We ran ωB97X-D3(BJ) on the homogeneous gas reaction Ti(CH$_3$)Cl$_3$ + SiH$_2$ → Ti(SiH$_2$CH$_3$)Cl$_3$ (bond insertion) and found that its q(Ti) (Hirshfeld, product) is 0.34 e and its q(Si) (Hirshfeld, product) is 0.22 e.